Simulation summary

Calculations on HfNi2Be3 [P6/mmm, No. 191] (treated as non-magnetic) with DFT-r2SCAN yield an energy of formation of -0.45 eV/atom.